Calculated properties

compound  space group  theory  high-frequency dielectric constant ε_∞  ionic dielectric constant  refractive index  optical anisotropy Δn  reflectivity below the band gap  electronic polarizability [Å³ per formula unit]
ZnC2O4  P21/c  r2SCAN meta-GGA  3.00  11.4  1.73  0.226  0.072  6.94